Pt7Sn3 (C2/m), (100) surface, 22.8 Å film
functional: r2SCAN
workfunction: 4.53 eV